formula & space group & case & method & remark & result \\
\hline
GaSb & I-4m2 & - & LDA & - & density of states within about 0.2 eV of the Fermi level 0.390 states/eV per atom; mean Fermi velocity 12.08 10⁵ m/s \\
(100)-oriented tetragonal Cu$_{3}$Se$_{2}$ surface & P$\bar{4}$2$_{1}$m & 6.2 Å film & r2SCAN+D3(BJ) & - & density of states within about 0.2 eV of the Fermi level 0.679 states/eV per atom \\
Ag & - & - & LDA & doubtful & density of states within about 0.2 eV of the Fermi level 0.257 states/eV per atom \\
W & Pm-3n & - & PBE & doubtful & density of states within about 0.2 eV of the Fermi level 0.294 states/eV per atom \\